Mn in place of Ti paired with a vacancy of O at the 180° domain wall on (100) in tetragonal BaTiO3, with a and b clamped to SrTiO3, charge 0, defect at (0.5, 0.5, 0.5) and (0.5, 0.5, 0) of the non-polar parent's cell, one defect per 65 Å² of wall, wall moving held flat; HSE06 on r²SCAN+rVV10 geometries (remark: not checked against measurements; the defect partly reverses its neighbours; may not be converged with the cell's length); barrier to the wall stepping through the defect in the more favorable direction: 0.174 eV; energy barrier for the domain wall to step through the defect in the harder direction: 0.188 eV; highest overall energy barrier for domain-wall motion past the defect in the easier direction: 0.477 eV; overall energy barrier for the domain wall to pass the defect, harder direction: 0.499 eV
Ti dopant on the Hf site at the 180° (010) domain wall in orthorhombic Pca2_1 Hf0.5Zr0.5O2, wall propagation with O ions staying in their original cation tetrahedra, tetragonal pattern conserved, in-register polar layers, layer-by-layer cation alternation along the c axis, defect in charge state 0 at (0, 0, 0) of the nonpolar parent phase's cell, 1 defect per 53 Å² of domain wall; LDA on r²SCAN+rVV10 geometries (remark: not checked against measurements; may be far too low, as this method favours a form midway through the step); barrier to the wall stepping through the defect in the more favorable direction: 0.099 eV; energy barrier for the domain wall to step through the defect in the harder direction: 0.101 eV; ΔE‡ for motion of the undefected domain wall, same area of wall: 0.080 eV
Lu in place of Al at the 180° domain wall on (10-10) in wurtzite AlN, the zigzag inversion boundary IDB*, charge 0, one defect per 185 Å² of wall, wall moving held flat; PBEsol on r²SCAN+rVV10 geometries (remark: not checked against measurements); barrier to the wall stepping through the defect in the more favorable direction: 5.526 eV; energy barrier for the domain wall to step through the defect in the harder direction: 5.646 eV; highest overall energy barrier for domain-wall motion past the defect in the easier direction: 5.652 eV; overall energy barrier for the domain wall to pass the defect, harder direction: 5.652 eV; ΔE‡ for motion of the undefected domain wall, same area of wall: 5.594 eV
Fe in place of Hf at the 180° domain wall on (010) in polar orthorhombic (Pca21) Hf0.5Zr0.5O2, with the tetragonal pattern reversed and the polar layers in register, which is locally Pbca, cations ordered in planes that alternate along c, charge -1, defect at (0, 0, 0) of the non-polar parent's cell, one defect per 53 Å² of wall, wall moving with oxygen crossing the cation plane; HSE06 on r²SCAN+rVV10 geometries (remark: not checked against measurements; uncorrected for its images' field, which can attract the wall); barrier to the wall stepping through the defect in the more favorable direction: 0.878 eV; energy barrier for the domain wall to step through the defect in the harder direction: 0.933 eV; highest overall energy barrier for domain-wall motion past the defect in the easier direction: 0.941 eV; overall energy barrier for the domain wall to pass the defect, harder direction: 0.945 eV
gadolinium substituting for aluminum at the 180-degree domain wall on (10-10) in wurtzite AlN, zigzag-type IDB*, defect charge state 0, defect coverage of one per 185 Å² of wall, planar wall displacement; r²SCAN+rVV10 (remark: not checked against measurements); barrier to the wall stepping through the defect in the more favorable direction: 5.989 eV; energy barrier for the domain wall to step through the defect in the harder direction: 6.137 eV; highest overall energy barrier for domain-wall motion past the defect in the easier direction: 6.104 eV; overall energy barrier for the domain wall to pass the defect, harder direction: 6.148 eV; ΔE‡ for motion of the undefected domain wall, same area of wall: 6.034 eV
V_O at the 180° (010) domain wall in orthorhombic Pca2_1 HfO2, with the tetragonal pattern reversed and the polar layers in register, which is locally Pbca, at +1% biaxial strain across the polar axis, charge +2, defect at (0.25, 0.75, 0.25) of the non-polar parent's cell, 3-fold O site, one defect per 53 Å² of wall, wall moving with oxygen crossing the cation plane; PBEsol on r²SCAN+rVV10 geometries (remark: not checked against measurements; uncorrected for its images' field, which can attract the wall); barrier to the wall stepping through the defect in the more favorable direction: 0.956 eV; energy barrier for the domain wall to step through the defect in the harder direction: 1.039 eV; highest overall energy barrier for domain-wall motion past the defect in the easier direction: 1.120 eV; overall energy barrier for the domain wall to pass the defect, harder direction: 1.120 eV